Calculations on Mg3Cd3Se2Te4 [Cm] with HSE06 hybrid DFT yield a cell volume per atom of 31.9 A^3/atom. Calculations on LiNaNbSe₆Ta [Amm2] ((2+2) SL) with PET-OMat-S (machine-learned potential) yield a cell volume per atom of 35.7 A^3/atom. With r2SCAN meta-GGA, we obtain for CMo₂ [P3̄m1] a cell volume per atom of 12.5 A^3/atom. Calculations on Fe4Pt6CoNi [P4/mmm] (1 + 1 superlattice) with EAM (force field) yield a cell volume per atom of 12.8 A^3/atom.